First-principles data

rhombohedral Mg2CdZn3O6 (R3, No. 146)
functional: PW91
remark: doubtful: it includes the strain energy of another functional's geometry
energy of mixing from MgZnO2 and CdZnO2 in the P3m1 structure: -5.659 meV/atom